When the (1 0 0) surface plane of Ni$_8$Co (I4/mmm) (terminated by a half layer of CoNi$_2$, with 3 Ni beneath) is calculated with r²SCAN, the E$_{vac}$ − E$_F$ is 4.48 eV.
When the (1 1 0) surface plane of skutterudite Ru$_4$LaAs$_{12}$ (terminated by a half layer of As, with As beneath) is calculated with r²SCAN, the E$_{vac}$ − E$_F$ is 4.98 eV.
We ran r²SCAN on the (1 1 1) surface plane of L21 AlFeCo$_2$ (Co-terminated, with Fe beneath) and found that its E$_{vac}$ − E$_F$ is 3.97 eV.
We ran r²SCAN on the (0 0 1) surface plane of Sc$_5$AsS$_4$ (Immm) (terminated by a half layer of ScS, with ScS, ScS and ScAs beneath) and found that its E$_{vac}$ − E$_F$ is 2.58 eV.
When the (10$\bar{1}$0) surface plane of ZnRu$_3$Mn$_3$P$_4$ (P$\bar{6}$m2) (Zn-terminated, with 2 Ru beneath) is calculated with r²SCAN, the E$_{vac}$ − E$_F$ is 4.66 eV.
When the (1 0 0) surface plane of FeHfP (Pnma) (terminated by a half layer of Hf, with Hf beneath) is calculated with r²SCAN, the E$_{vac}$ − E$_F$ is 3.68 eV.
When the (1 1 1) surface plane of spinel Cr$_2$CuS$_4$ (Cr-terminated, with Cu beneath) is calculated with r²SCAN, the E$_{vac}$ − E$_F$ is 3.77 eV.
When the (1 1 1) surface plane of WTi$_3$ (Fm$\bar{3}$m) (terminated by a half layer of Ti, with Ti and W beneath) is calculated with r²SCAN, the E$_{vac}$ − E$_F$ is 3.65 eV.
We ran r²SCAN on the (110) surface of Sm5Tl3 (I4/mcm) (ending in 2 Sm over Tl) and found that its E$_{vac}$ − E$_F$ is 3.07 eV.
When the (11-20) surface of Sc3AgAl3Si2 (P-62m) (ending in Sc over AgSi2) is calculated with r²SCAN, the E$_{vac}$ − E$_F$ is 3.71 eV.
When the (1 2 1) surface plane of Ag$_4$Ca (I4/m) (Ag4Ca-terminated, with Ag4Ca beneath) is calculated with r²SCAN, the E$_{vac}$ − E$_F$ is 3.48 eV.
When the (101) surface of CaPtAs (I41md) (ending in Ca over Ca, Ca and As) is calculated with r²SCAN, the E$_{vac}$ − E$_F$ is 3.14 eV.
When the (0 0 1) surface plane of Co$_3$Fe (P4/mmm) (Co-terminated, with Fe beneath) is calculated with r²SCAN, the E$_{vac}$ − E$_F$ is 4.48 eV.
When the (1 1 1) surface plane of Ga$_3$Co$_{13}$ (Amm2) (Co$_6$Ga$_2$-terminated, with Co$_7$Ga beneath) is calculated with r²SCAN, the E$_{vac}$ − E$_F$ is 4.81 eV.
When the (101) surface plane of Cr2DySi2 (I4/mmm, #139) (a half-occupied layer of Dy termination above Cr) is calculated with r²SCAN, the E$_{vac}$ − E$_F$ is 2.92 eV.
We ran r2SCAN+rVV10 on the (10$\bar{1}$7) surface plane of Pt$_3$Ba$_8$P (R$\bar{3}$m) (terminated by 2 Ba, with 2 Ba beneath) and found that its E$_{vac}$ − E$_F$ is 2.58 eV.
We ran r²SCAN on the (0001) surface plane of Co$_6$ScGe$_6$ (P$\bar{6}$2m) (terminated by a half layer of Ge, with Ge beneath) and found that its E$_{vac}$ − E$_F$ is 4.96 eV.
When the (1 0 1) surface plane of GaPdYb (Pnma) (YbPd-terminated, with Yb beneath) is calculated with r²SCAN, the E$_{vac}$ − E$_F$ is 3.05 eV.
We ran r²SCAN on the (1 0 1) surface plane of MnP-type ZrTe (Pnma) (Te-terminated, with Te and 2 Zr beneath) and found that its E$_{vac}$ − E$_F$ is 3.75 eV.
When the (11$\bar{2}$3) surface plane of Ir$_3$ScSi$_7$ (R$\bar{3}$c) (Si-terminated, with Sc beneath) is calculated with r²SCAN, the E$_{vac}$ − E$_F$ is 4.56 eV.
We ran r²SCAN on the (1 0 0) surface plane of Ga$_4$AgCu (P4/mmm) (CuGa$_2$-terminated, with AgGa$_2$ beneath) and found that its E$_{vac}$ − E$_F$ is 4.52 eV.
When the (10$\bar{1}$0) surface plane of Pt$_5$La (P6/mmm) (terminated by a half layer of LaPt, with Pt beneath) is calculated with r²SCAN, the E$_{vac}$ − E$_F$ is 3.25 eV.
When the (0 0 1) surface plane of CuCa (P2$_1$/m) (Ca-terminated, with Cu beneath) is calculated with r²SCAN, the E$_{vac}$ − E$_F$ is 2.51 eV.
When the (110) surface of AuCu3-type YSn3 (Pm-3m) (ending in 2 Sn over YSn) is calculated with r²SCAN, the E$_{vac}$ − E$_F$ is 4.25 eV.
We ran r²SCAN on the (1 1 0) surface plane of Sn$_3$Pu (Pm$\bar{3}$m) (terminated by a half layer of PuSn, with 2 Sn beneath) and found that its E$_{vac}$ − E$_F$ is 3.58 eV.
We ran r²SCAN on the (1 1 1) surface plane of B2 TlYb (Yb-terminated, with Tl beneath) and found that its E$_{vac}$ − E$_F$ is 2.65 eV.
We ran r²SCAN on the (1 0 1) surface plane of weberite-type Ag$_2$Te$_2$O$_7$ (terminated by a half layer of O, with 2 O and 2 O beneath) and found that its E$_{vac}$ − E$_F$ is 6.95 eV.
We ran r2SCAN+rVV10 on the (110) surface of Y4Sb3 (I-43d) (ending in Sb over Y) and found that its E$_{vac}$ − E$_F$ is 3.91 eV.
We ran r²SCAN on the (1 0 3) surface plane of RuNiLaSi$_2$ (I$\bar{4}$m2) (Ni-terminated, with Si beneath) and found that its E$_{vac}$ − E$_F$ is 3.64 eV.
When the (10-11) surface of Sc4Pt3Zn (R-3m) (ending in half a plane of Zn over Sc) is calculated with r²SCAN, the E$_{vac}$ − E$_F$ is 3.45 eV.
When the (10$\bar{1}$1) surface plane of Zn$_5$Sr (P6/mmm) (Zn-terminated, with Zn and Zn beneath) is calculated with r²SCAN, the E$_{vac}$ − E$_F$ is 4.21 eV.
When the (0 0 1) surface plane of IrRh$_3$La$_2$Ge$_4$ (P$\bar{4}$m2) (La-terminated, with Ge beneath) is calculated with r²SCAN, the E$_{vac}$ − E$_F$ is 2.35 eV.